Simulation summary

According to DFT-r2SCAN, a (0 1 0)-oriented surface of monoclinic Sr2PdAg intermetallic (P21/m, #11) (9.2 Å film) has a mean NN distance of 2.931 Å, a film thickness measured between the outermost atomic centers of 6.895 Å and a closest atom–atom distance of 2.737 Å.
According to DFT-HSE06, the monoclinic Bi2ClS4Sc (0 1 0) surface (C2/m, #12) (5.9 Å film) has a mean NN distance of 2.530 Å, a film thickness measured between the outermost atomic centers of 4.189 Å and a closest atom–atom distance of 2.367 Å.
At the DFT-r2SCAN level, a (1 0 1)-oriented surface of tetragonal Nb2Pd intermetallic (I4/mcm, #140) (7.9 Å film) shows a mean NN distance of 2.596 Å, a film thickness measured between the outermost atomic centers of 6.374 Å and a closest atom–atom distance of 2.546 Å.
According to DFT-r2SCAN, a (11-20)-oriented surface of rhombohedral gold indium tin antimonide (AuIn2Sn2Sb) (R-3m, #166) (8.1 Å film) has a mean NN distance of 2.858 Å, a film thickness measured between the outermost atomic centers of 7.028 Å and a closest atom–atom distance of 2.666 Å.
At the DFT-r2SCAN level, a (0 0 1)-oriented surface of orthorhombic Sr2Pd intermetallic (Pnma, #62) (9.6 Å film) shows a mean NN distance of 3.112 Å, a film thickness measured between the outermost atomic centers of 9.145 Å and a closest atom–atom distance of 3.111 Å.
According to DFT-r2SCAN, a (1 0 0)-oriented surface of orthorhombic titanium cobalt germanide (TiCoGe) (Pnma, #62) (6.1 Å film) has a mean NN distance of 2.290 Å, a film thickness measured between the outermost atomic centers of 5.138 Å and a closest atom–atom distance of 2.200 Å.
According to DFT-r2SCAN, the (100) surface of SrCaGe (P4/nmm) (7.3 Å film) has a mean NN distance of 2.976 Å, a film thickness measured between the outermost atomic centers of 6.051 Å and a closest atom–atom distance of 2.859 Å.
At the DFT-PBEsol level, a (0 1 0)-oriented surface of orthorhombic erbium nickel carbide (ErNiC2) (Amm2, #38) (4.5 Å film) shows a mean NN distance of 1.739 Å, a film thickness measured between the outermost atomic centers of 3.147 Å and a closest atom–atom distance of 1.346 Å.
According to DFT-r2SCAN, a (1 1 0)-oriented surface of cubic LiScAuAl intermetallic (F-43m, #216) (9.0 Å film) has a mean NN distance of 2.679 Å, a film thickness measured between the outermost atomic centers of 9.738 Å and a closest atom–atom distance of 2.591 Å.
At the DFT-r2SCAN level, the (10-11) surface of Nb3N2 (R-3c) (4.3 Å film) shows a mean NN distance of 2.052 Å, a film thickness measured between the outermost atomic centers of 3.022 Å and a closest atom–atom distance of 2.000 Å.
According to DFT-r2SCAN, the (110) surface of Ba8Ca (I4/mmm) (9.0 Å film) has a mean NN distance of 4.304 Å, a film thickness measured between the outermost atomic centers of 6.104 Å and a closest atom–atom distance of 4.277 Å.
At the DFT-r2SCAN level, a (1 1 0)-oriented surface of tetragonal Nb3W4Mo intermetallic (P4mm, #99) (4.5 Å film) shows a mean NN distance of 2.614 Å, a film thickness measured between the outermost atomic centers of 2.338 Å and a closest atom–atom distance of 2.549 Å.